First-principles data

Formula  System  Functional  Remark  Segregation energy from a substitutional site in bulk Ru (negative if bound) (most stable site) [eV]
Ar solute at the Σ7(21-30)[0001] STGB in hcp Ru  0.61 nm² per solute atom  RPBE  the same calculation in r2SCAN missed its lab check  -3.00